r2SCAN+rVV10//rev-vdW-DF2 predicts that Rh(CH2CHCH2)2 on the (111) surface of rhodium precovered with 5.7 CO species per nm² (1.57 nm² cell) (remark: the same calculation in rev-vdW-DF2 missed its lab check on clean surfaces; the slab's lower magnetic state isn't used; the clean surface's cell may differ in width) has a change in adsorption energy from the clean surface (positive if weaker) of -0.22 eV.

r2SCAN+rVV10 predicts that a full inhibitor layer of 3-hexyne (bound by hexyne + H* → C6H11*) on wurtzite CoO(0001) with 5.7 bridging OH per nm² (a model of cobalt's native oxide) (1.40 nm² cell, 2.8 molecules per nm²) (remark: this layer may not form) has a mean length of the C-Co bonds to the surface of 2.15 Å, a mean length of the C-O bonds to the surface of 1.31 Å, a mean Bader charge of a molecule's largest adsorbed fragment of 0.61 e and a change in the cell's dipole moment from the uninhibited surface (positive if its positive end points outward) of 0.16 e Å.